Simulation summary

* (-111)-oriented monoclinic HfO2 after surface hydroxylation (2.3 × 10¹⁴ terminal and 2.3 × 10¹⁴ bridging OH groups/cm²), surface Hf atom (bonded to 7 O; 1.9 Å below the surface's top heavy atom; one of 3 alike): PBEsol ΔSCF on r2SCAN+rVV10 geometries (remark: its lab check passed, but had no case like this; its calibration, in a metal, may not carry over; less sure for a transition metal in a compound) core-level Hf 4f7/2 binding energy (from the vacuum level, calibrated to one measured line) 20.92 eV